gaseous SiMeF2⁺, singlet, cation of: difluoro(methyl)silicon
functional: ωB97X-D3(BJ)
vibrational zero-point energy: 1.170 eV
lowest harmonic vibrational wavenumber: 44 1/cm
highest harmonic frequency ω_max: 3174 1/cm

m-phase (P21/c) HfO2(001) capacitor with Mo(110) top and bottom electrodes shorted together, 8 cation planes thick, clamped to the polar phase's lattice, twofold axis a along the polar phase's long axis, bcc Mo strained to fit the film, abrupt single-domain model
functional: PBEsol with a finer k-mesh on r2SCAN+rVV10 geometries
remark: not checked against measurements
ΔE vs. the same capacitor with a polar film: -24 meV per formula unit

bare TiN(100) surface, tricarbonyl(2,3-dimethylbutadiene)ruthenium adsorbed on a full inhibitor layer of 3-hexyne (bound by hexyne → C6H9* + ½ H2; 2.8 per nm²), less one molecule per cell,, 1.78 nm² surface unit cell
functional: r2SCAN+rVV10
remark: its electronic state is in doubt; the adsorbed precursor has a lower state, perhaps behind a barrier
shortest oxygen–titanium distance, from the molecule to the surface: 2.27 angstrom
height of the precursor Ru atom above the topmost heavy atom of the undisturbed layer: 0.5 angstrom
q_Bader of the adsorbed molecule: -0.06 e

SeCl⁻ + CF3 channel of dissociative attachment to Se(CF3)Cl in the gas phase
functional: ωB97M-V//ωB97X-D3(BJ)
remark: not checked against measurements
thermodynamic energy threshold E_thr at 0 K: 0.15 eV

amorphous InGaZnO4 of low density (5.24 g/cm³), O atom (bonded to 2 In and 2 Zn; 3.71 Å from the defect) at interstitial H (charge -1; as a hydroxyl; nearest metals Zn at 2.7 Å, In at 2.8 Å, Ga at 2.8 Å, In at 3.0 Å and Zn at 3.1 Å)
functional: LAK on r2SCAN geometries
remark: such values missed their lab check; a learned potential made the glass; metals trap two of the electrons, and in HSE06 such forms are almost never as stable as charge +1; includes a lasting rearrangement of the glass
C_Q(¹⁷O): 2.05 MHz

gaseous [BH2(OiPr)]2
functional: PBE0-D3(BJ)
shortest centre–ligand B–H bond length: 1.201 angstrom
maximum centre–ligand B–H bond distance: 1.211 angstrom
d_B-O (central atom-ligand bond): 1.538 angstrom
IAO net atomic charge on the central boron atom: 0.06 e
Bader charge of the central B atom: 2.06 e
M–M distance, where M is the central atom: 2.164 angstrom

a-In–Ga–Zn–O with cation ratio In:Ga:Zn = 4:1:1, O atom (bonded to 2 In and 1 Ga; 2.68 Å from the defect) at interstitial H (charge -1; as H on metal; nearest metals In at 1.9 Å, In at 2.0 Å, Ga at 2.8 Å, In at 3.0 Å and In at 3.1 Å)
functional: r²SCAN
remark: not checked against measurements; a learned potential made the glass; usually not the lowest form at this charge; without the cell's charged background, about 0.2 eV higher per unit of positive charge; with the core hole its sign may differ
O 1s BE shift (initial state only) vs. mean O BE of the defect-free film: -0.07 eV
initial-state O 1s core-level shift (CLS) from the same atom's binding energy in the pristine structure: -0.12 eV

an isolated pair of neutral Be and Ta atoms, lowest electronic state found
functional: scalar-relativistic r2SCAN
ε_HOMO(R = 1 Å): -3.53 eV
ε_HOMO(R = 1.1 Å): -3.66 eV
ε_HOMO(R = 1.2 Å): -3.82 eV
ε_HOMO(R = 1.3 Å): -3.95 eV
ε_HOMO(R = 1.4 Å): -4.11 eV
ε_HOMO(R = 1.5 Å): -4.16 eV

an adatom of Au on free-standing monolayer 1T-SnS2
functional: rev-vdW-DF2
remark: depends on the cell's size; such values missed their lab check
charge-state transition level (0/-) referenced to the VBM: 1.60 eV
charge-state transition level (0/-) under the CBM: -0.11 eV
position of the 0/-1 defect transition level relative to E_vac: -5.35 eV

isolated slab with 6 metal-atom layers built from bulk ferroelectric Pca21 Hf0.5Zr0.5O2 in the (100) orientation, polar axis c, Hf and Zr in alternate planes, 1×2 cell, bare, doped with 2 Y for Hf and 1 O vacancy per 51 Å² cell, dopants in the middle layers
functional: r2SCAN+rVV10
remark: not checked against measurements; the doped film is only metastable; its sign can depend on which middle layer the dopants took
Δ(ΔE_vac) on doping (higher minus lower vacuum-level face of the undoped film): -0.44 eV

Mg in place of one Si atom in the top plane of the Ni/Si-terminated NiSi(111) surface, axes b < a < c
functional: rev-vdW-DF2
remark: this method missed its lab check on pure metals
formation energy of substitutional Mg on the Si site (referenced to the elemental solids): -0.28 eV
seg. energy (ref. like site at depth 4.9 Å, negative favors this site): -0.91 eV

CH3CH2C(O)CCHCCHCH adsorbed on the Mo (110) facet
functional: rev-vdW-DF2
nearest surface Mo distance from adsorbate C: 2.14 angstrom
nearest surface Mo distance from adsorbate O: 2.13 angstrom
longest C-C bond length in the adsorbate: 1.54 angstrom
carbon–oxygen bond length in the adsorbate: 1.40 angstrom